Simulation summary

Formula & System & Functional & Remark & Mole fraction (at the temperature where the vapor pressure is 1 Torr) \\
\hline
gaseous AlI3 in the saturated vapor over solid Al2I6 & molecular crystal, space group P21/c, 2 formula units per primitive cell & r2SCAN+rVV10//rev-vdW-DF2 & the same calculation in rev-vdW-DF2 missed its lab check on differences between like compounds; melting and decomposition are ignored; a very soft mode may overstate the entropy and pressure & 0.016 \\
gaseous Ga2(C4H7O3)2(Me)4 in the saturated vapor over solid Ga2(C4H7O3)2(Me)4 (C4H7O3 has SMILES COC(=O)C(C)[O-]) & molecular crystal, space group P21/c, 2 formula units per primitive cell & rev-vdW-DF2 & this method missed its lab check on differences between like compounds; melting and decomposition are ignored; this method overstates metal-organics' vapor pressures, on average over tenfold; this functional's sublimation energies depend on the pseudopotentials & 0.75 \\
gaseous AlC8H18NO in the saturated vapor over solid Al2(C6H12NO)2(Me)4 (C6H12NO has SMILES CC([O-])=NC(C)(C)C) & molecular crystal, space group C2 & r2SCAN+rVV10//rev-vdW-DF2 & the same calculation in rev-vdW-DF2 missed its lab check on differences between like compounds; melting and decomposition are ignored & 0.99 \\
gaseous HfCl4 in the saturated vapor over solid HfCl4 & chain structure, space group P2/c, 2 formula units per primitive cell & r2SCAN+rVV10//rev-vdW-DF2 & the same calculation in rev-vdW-DF2 missed its lab check on differences between like compounds; melting and decomposition are ignored & 1 \\
gaseous GaCl2H in the saturated vapor over solid Ga2Cl4H2 & molecular crystal, space group C2/c, 2 formula units per primitive cell & rev-vdW-DF2 & this method missed its lab check on differences between like compounds; melting and decomposition are ignored; a very soft mode may overstate the entropy and pressure; this functional's sublimation energies depend on the pseudopotentials & 0.0037 \\
gaseous GaC3Cl2H9OSi in the saturated vapor over solid Ga2(OSiMe3)2Cl4 & molecular crystal, space group P21/c, 2 formula units per primitive cell, hypothetical packing copied from the Al analogue & r2SCAN-D4//rev-vdW-DF2 & the same calculation in rev-vdW-DF2 missed its lab check on differences between like compounds; melting and decomposition are ignored; this method overstates metal-organics' vapor pressures, on average over tenfold & 3.5e-13 \\
gaseous Al2(dmae)2Cl4 in the saturated vapor over solid Al2(dmae)2Cl4 & molecular crystal, space group P21/c, 2 formula units per primitive cell, hypothetical packing copied from the Ga analogue & rev-vdW-DF2 & this method missed its lab check on differences between like compounds; melting and decomposition are ignored; this method overstates metal-organics' vapor pressures, on average over tenfold; this functional's sublimation energies depend on the pseudopotentials & 0.99 \\
gaseous ZnCl2 in the saturated vapor over solid ZnCl2 & framework structure, space group Pna21, 4 formula units per primitive cell & PBE0-D4//rev-vdW-DF2 & the same calculation in rev-vdW-DF2 missed its lab check on differences between like compounds; melting and decomposition are ignored & 0.99 \\
gaseous In2(C7H17N2O)2(Me)4 in the saturated vapor over solid In2(C7H17N2O)2(Me)4 (C7H17N2O has SMILES CN(C)CC([O-])CN(C)C) & molecular crystal, space group P-1, 1 formula unit per primitive cell, an ordered model of a disordered crystal & PBE0-D4//rev-vdW-DF2 & the same calculation in rev-vdW-DF2 missed its lab check on differences between like compounds; melting and decomposition are ignored; this method overstates metal-organics' vapor pressures, on average over tenfold; a very soft mode may overstate the entropy and pressure & 1 \\
gaseous SnC3ClH7O in the saturated vapor over solid Sn2(OiPr)2Cl2 & molecular crystal, space group P21/c, 2 formula units per primitive cell & PBE0-D4//rev-vdW-DF2 & the same calculation in rev-vdW-DF2 missed its lab check on differences between like compounds; melting and decomposition are ignored; this method overstates metal-organics' vapor pressures, on average over tenfold; the molecule's bonding changes as it leaves the crystal & 6.2e-05 \\
gaseous Al2(NHtBu)2Cl4 in the saturated vapor over solid Al2(NHtBu)2Cl4 & molecular crystal, space group P21/c, 2 formula units per primitive cell, hypothetical packing copied from the Ga analogue & r2SCAN-D4//rev-vdW-DF2 & the same calculation in rev-vdW-DF2 missed its lab check on differences between like compounds; melting and decomposition are ignored; this method overstates metal-organics' vapor pressures, on average over tenfold; a very soft mode may overstate the entropy and pressure & 1 \\
gaseous MoCl5 in the saturated vapor over solid Mo2Cl10 & molecular crystal, space group C2/m, 3 formula units per primitive cell & r2SCAN-D4//rev-vdW-DF2 & the same calculation in rev-vdW-DF2 missed its lab check on differences between like compounds; melting and decomposition are ignored; the crystal's vibrations may need more k-points; the crystal's electronic state is unsure & 1 \\